Simulation summary

formula  system  functional  remark  result
Si(100)-(2×1):Cl with one Cl on each dimer atom  etch step (*Si)SiCl3 → *SiCl + SiCl2(g) (SiCl2 leaving; once the site has reacted with 2 Cl2), 1.18 nm^2 surface supercell  RPBE//r2SCAN+rVV10  not checked against measurements; includes the strain of a crowded layer  ΔE_rxn before desorption of the products -0.02 eV
silicon (amorphous, hydrogenated, 10 at.% H, cell formula H₁₂Si₁₀₈)  reaction Si-Si + NH3 → Si-NH2 + H-Si of one molecule with one Si-Si bond, minimum over the sampled bonds of this type  r2SCAN+rVV10  this method missed its lab check on reaction energies; a learned potential made the glass; some cells of the glass have a lower form; the energy may include a settling of the glass  reaction energy relative to the gas-phase molecule and the pristine glass (negative = exothermic) -1.67 eV
borosilicate glass (BSG) with 4 B atoms per 15 Si atoms (Si₃₀B₈O₇₂ cell)  reaction B-O + H2O → B-OH + H-O of one molecule with one B-O bond, single representative site, bond length 1.37 Å, bond angle 130° at the leaving O, nearest neighbors 3 O for the attacked B and 1 B and 1 Si for the leaving O  PBE0-D3(BJ) on r2SCAN+rVV10 geometries  the same calculation in r2SCAN+rVV10 missed its lab check on reaction energies; the glass is a bond-switching model  reaction energy relative to the gas-phase molecule and the pristine glass (negative = exothermic) -0.28 eV
a-Hf₂Si₂O₅N₂  reaction Si-N + H2O → Si-OH + H-N of one molecule with one Si-N bond, minimum over the sampled bonds of this type  r2SCAN on r2SCAN+rVV10 geometries  the same calculation in r2SCAN+rVV10 missed its lab check on reaction energies; a learned potential made the glass; the search is unsure in glasses with a metal  reaction energy relative to the gas-phase molecule and the pristine glass (negative = exothermic) -2.15 eV